{"compound": "beta-Ga2O3", "space_group": "C2/m", "method": "PBEsol (partly with r²SCAN force constants) + 3- and 4-phonon and isotope scattering", "remark": "not checked against measurements", "mean phonon relaxation rate 1/τ (T = 300 K, f = 1.5 THz) [ns⁻¹]": 42, "mean phonon relaxation rate 1/τ (T = 300 K, f = 2 THz) [ns⁻¹]": 70, "mean phonon relaxation rate 1/τ (T = 300 K, f = 3 THz) [ns⁻¹]": 140, "mean phonon relaxation rate 1/τ (T = 300 K, f = 4 THz) [ns⁻¹]": 230, "mean phonon relaxation rate 1/τ (T = 300 K, f = 6 THz) [ns⁻¹]": 350}